crystal  case  method  remark  C_Q (e²qQ/h) of ²H [MHz]  electric-field-gradient (EFG) asymmetry η
a-In–Ga–Zn–O with cation ratio In:Ga:Zn = 3:2:1  H atom (of a hydroxyl; nearest O at 0.978 and 1.79 Å; its O has Zn at 2.14 Å (which has 5 O), In at 2.18 Å (5 O), In at 2.36 Å (6 O), In at 2.50 Å (6 O)) at interstitial H (charge +1; as a hydroxyl; nearest metals In at 2.3 Å, In at 2.5 Å, In at 2.6 Å, Zn at 2.7 Å and In at 2.8 Å)  LAK on r²SCAN geometries  such values missed their lab check, which had only other elements; a learned potential made the glass  0.246  0.07
amorphous ternary oxide containing gallium and zinc in a mole ratio of 1 to 2  H atom (neighbours Zn at 1.60 Å (which has 4 O), Zn at 1.97 Å (4 O); nearest O at 2.40 and 2.69 Å) at interstitial H (charge -1; as H on metal; nearest metals Zn at 1.6 Å, Zn at 2.0 Å, Zn at 2.4 Å, Ga at 2.5 Å and Ga at 2.9 Å)  HSE06 on r²SCAN geometries  such values missed their lab check, which had only other elements; a learned potential made the glass; usually not the lowest form at this charge; includes a lasting rearrangement of the glass  0.056  0.33
a-In–Ga–Zn–O with cation ratio In:Ga:Zn = 4:1:1  H atom (neighbours In at 1.80 Å (which has 5 O), In at 2.18 Å (4 O); nearest O at 2.54 and 2.55 Å) at an O vacancy with one H 4.0 Å away (charge -1; as H on metal; the missing O was bonded to 4 In; the metals nearest to the vacant site are In at 1.7 Å, In at 1.9 Å, In at 2.0 Å, Zn at 3.7 Å and Ga at 3.8 Å)  HSE06 on r²SCAN geometries  such values missed their lab check, which had only other elements; a learned potential made the glass; metals trap two of the electrons, and in HSE06 such forms are almost never as stable as charge +1  0.060  0.20
a-In–Ga–Zn–O with cation ratio In:Ga:Zn = 2:1:2  H atom (of a hydroxyl; nearest O at 1.004 and 1.64 Å; its O has Ga at 1.96 Å (which has 5 O), In at 2.26 Å (6 O), In at 2.26 Å (6 O)) at interstitial H (charge +1; as a hydroxyl; nearest metals Ga at 2.5 Å, Ga at 2.5 Å, Zn at 2.6 Å, In at 2.7 Å and In at 2.7 Å)  LAK on r²SCAN geometries  such values missed their lab check, which had only other elements; a learned potential made the glass; includes a lasting rearrangement of the glass  0.181  0.04
amorphous Ga-Zn oxide (Ga:Zn = 1:1)  H atom (neighbours Zn at 1.68 Å (which has 4 O), Ga at 1.80 Å (5 O); nearest O at 2.51 and 2.53 Å) at interstitial H (charge -1; as H on metal; nearest metals Zn at 1.7 Å, Ga at 1.8 Å, Zn at 3.1 Å, Zn at 3.2 Å and Ga at 3.2 Å)  LAK on r²SCAN geometries  such values missed their lab check, which had only other elements; a learned potential made the glass; usually not the lowest form at this charge  0.047  0.65
amorphous Ga-Zn oxide (Ga:Zn = 5:1)  H atom (of a hydroxyl; nearest O at 1.009 and 1.60 Å; its O has Ga at 1.87 Å (which has 4 O), Ga at 1.91 Å (4 O)) at interstitial H (charge +1; as a hydroxyl; nearest metals Ga at 2.4 Å, Ga at 2.5 Å, Ga at 2.5 Å, Zn at 3.0 Å and Ga at 3.1 Å)  LAK on r²SCAN geometries  such values missed their lab check, which had only other elements; a learned potential made the glass  0.169  0.08
a-In–Ga–Zn–O with cation ratio In:Ga:Zn = 1:3:2  H atom (of a hydroxyl; nearest O at 0.974 and 2.35 Å; its O has Ga at 1.95 Å (which has 5 O), Ga at 1.99 Å (5 O)) at interstitial H (charge +1; as a hydroxyl; nearest metals Ga at 2.5 Å, Ga at 2.5 Å, Ga at 3.3 Å, Zn at 3.4 Å and Ga at 3.5 Å)  LAK on r²SCAN geometries  such values missed their lab check, which had only other elements; a learned potential made the glass  0.274  0.10
amorphous ternary oxide containing indium and gallium in a mole ratio of 3 to 1  H atom (neighbours In at 1.85 Å (which has 5 O), In at 1.95 Å (5 O); nearest O at 2.49 and 2.63 Å; H at 2.08 Å) at an O vacancy holding two H (charge 0; as two H on metals; the missing O was bonded to 3 In and 1 Ga; nearest metals Ga at 2.1 Å, In at 2.2 Å, In at 2.2 Å, In at 2.3 Å and In at 3.6 Å)  HSE06 on r²SCAN geometries  such values missed their lab check, which had only other elements; a learned potential made the glass  0.073  0.03
amorphous InGaZnO4 of low density (5.24 g/cm³)  H atom (neighbours Zn at 1.57 Å (which has 2 O), In at 2.09 Å (4 O); nearest O at 2.77 and 2.82 Å) at an O vacancy with one H 3.7 Å away (charge -1; as H on metal; the missing O was bonded to 1 In and 2 Zn; the metals nearest to the vacant site are In at 1.7 Å, Zn at 1.8 Å, Zn at 1.9 Å, Zn at 2.5 Å and Zn at 3.2 Å)  LAK on r²SCAN geometries  such values missed their lab check, which had only other elements; a learned potential made the glass; metals trap two of the electrons, and in HSE06 such forms are almost never as stable as charge +1  0.067  0.26
amorphous In-Zn oxide (In:Zn = 2:1)  H atom (of a hydroxyl; nearest O at 0.991 and 1.71 Å; its O has In at 2.18 Å (which has 5 O), In at 2.22 Å (4 O), In at 2.59 Å (6 O)) at an O vacancy holding two H (charge +2; as one H on metal and a hydroxyl; the missing O was bonded to 4 In; nearest metals In at 1.9 Å, In at 2.4 Å, In at 2.5 Å, In at 2.9 Å and Zn at 3.5 Å)  HSE06 on r²SCAN geometries  such values missed their lab check, which had only other elements; a learned potential made the glass  0.216  0.09
amorphous ternary oxide containing indium and zinc in a mole ratio of 1 to 2  H atom (neighbours Zn at 1.64 Å (which has 3 O), In at 1.89 Å (4 O), In at 2.45 Å (4 O); nearest O at 2.66 and 2.93 Å) at an O vacancy holding one H (charge +1; as H on metal; the missing O was bonded to 2 In and 1 Zn; nearest metals Zn at 1.8 Å, In at 2.0 Å, In at 2.3 Å, In at 3.2 Å and Zn at 3.5 Å)  HSE06 on r²SCAN geometries  such values missed their lab check, which had only other elements; a learned potential made the glass  0.053  0.80
amorphous In2O3  H atom (of a hydroxyl; nearest O at 0.981 and 1.74 Å; its O has In at 2.10 Å (which has 5 O), In at 2.27 Å (6 O)) at interstitial H (charge +1; as a hydroxyl; nearest metals In at 2.6 Å, In at 2.6 Å, In at 2.6 Å, In at 2.7 Å and In at 2.8 Å)  LAK on r²SCAN geometries  such values missed their lab check, which had only other elements; a learned potential made the glass  0.235  0.06